According to r2SCAN+U, orthorhombic SnMnCaO4 (space group Pnma) has a ρ of 5.23 g cm⁻³ and an E_compound − E_competing phases of 113 meV per atom. At the r²SCAN level, monoclinic Ti8ON3 (space group C2/m) shows a ρ of 4.97 g cm⁻³, an E_compound − E_competing phases of 20 meV per atom, a cohesion energy of 6.13 eV/atom and a N(E_F) of 0.86 per eV per atom. According to r²SCAN, monoclinic Dy5Si2BO13 (space group P2_1/m) has a ρ of 7.33 g cm⁻³ and an E_compound − E_competing phases of 4 meV per atom. According to r²SCAN, Ca3Ir4Ge4 (space group I-43m) has a ρ of 8.99 g cm⁻³, an E_compound − E_competing phases of -1 meV per atom, a cohesion energy of 5.32 eV/atom and a N(E_F) of 0.59 per eV per atom. According to r2SCAN+rVV10, tetragonal Sn4PbTe5 (space group I4/mmm) has a ρ of 6.75 g cm⁻³, an E_compound − E_competing phases of 4 meV per atom and a cohesion energy of 3.24 eV/atom. At the r²SCAN level, hexagonal Zr36Ge17BiN18 (space group P-6m2) shows a ρ of 7.19 g cm⁻³, an E_compound − E_competing phases of 150 meV per atom, a cohesion energy of 6.25 eV/atom and a N(E_F) of 0.38 per eV per atom. At the r2SCAN+rVV10 level, HgZn4Se5 (space group I-4) shows a ρ of 6.04 g cm⁻³, an E_compound − E_competing phases of 9 meV per atom and a cohesion energy of 2.80 eV/atom. In the lab, BaBiO3 (orthorhombic) shows a density of 7.88 g/cm³. At the r²SCAN level, BaBiO3 (space group Pm-3m) shows a ρ of 7.83 g cm⁻³, an E_compound − E_competing phases of 28 meV per atom, a cohesion energy of 4.51 eV/atom and a N(E_F) of 0.16 per eV per atom. At the r²SCAN level, LaPr3 (space group I4/mmm) shows a ρ of 6.31 g cm⁻³, an E_compound − E_competing phases of 25 meV per atom and a N(E_F) of 1.57 per eV per atom. According to r2SCAN+rVV10, orthorhombic Y3SiN2 (space group Pmmn) has a ρ of 5.11 g cm⁻³, an E_compound − E_competing phases of 137 meV per atom, a cohesion energy of 6.10 eV/atom and a N(E_F) of 0.22 per eV per atom. At the r2SCAN+rVV10 level, tetragonal Y2Ba3O6 (space group I4/mmm) shows a ρ of 5.61 g cm⁻³, an E_compound − E_competing phases of 57 meV per atom and a cohesion energy of 6.25 eV/atom. According to r2SCAN+rVV10, eta-Fe3Nb3N (space group Fd-3m) has a ρ of 8.23 g cm⁻³, an E_compound − E_competing phases of -16 meV per atom, a cohesion energy of 6.20 eV/atom and a N(E_F) of 0.44 per eV per atom. According to r²SCAN, tetragonal Mo5As4 (space group I4/m) has a ρ of 8.48 g cm⁻³, an E_compound − E_competing phases of -80 meV per atom, a cohesion energy of 4.71 eV/atom and a N(E_F) of 0.41 per eV per atom. Measurements on SrO (Fm-3m) find a density of 5.009 g/cm³ (298 K) and a cohesive energy of 1002 kJ/mol (heats of formation). At the r²SCAN level, SrO (space group P63/mmc) shows a ρ of 4.24 g cm⁻³ and a cohesion energy of 5.21 eV/atom. According to r2SCAN+rVV10, trigonal AuYTe2 (space group P3m1) has a ρ of 7.39 g cm⁻³, an E_compound − E_competing phases of 119 meV per atom and a cohesion energy of 4.25 eV/atom. Experimentally, Al2BeO4 (Pnma) has a density of 3.7 g/cm³. According to r2SCAN+rVV10, orthorhombic Al2BeO4 (space group Pnma) has a ρ of 3.72 g cm⁻³, an E_compound − E_competing phases of -16 meV per atom and a cohesion energy of 6.54 eV/atom.